Simulation summary

CaTiTa3V2Co2Ru4Sb7 (P1)
functional: r2SCAN
bulk elastic modulus: 120 GPa

Re2Os (P63/mmc)
functional: optB86b-vdW
ρ_calc: 21.43 g cm⁻³
decomposition energy (negative if stable): 18 meV atom⁻¹
Fermi-level density of states: 0.70 per eV per atom

GaSb(BO3)2 (No. 148)
functional: r2SCAN
¹²¹Sb Mössbauer quadrupole coupling: 1.90 mm/s

AgAlTe2 (P-4m2)
functional: r2SCAN+rVV10
ρ_calc: 5.36 g cm⁻³
decomposition energy (negative if stable): 30 meV atom⁻¹
cohesive energy per atom: 3.35 eV atom⁻¹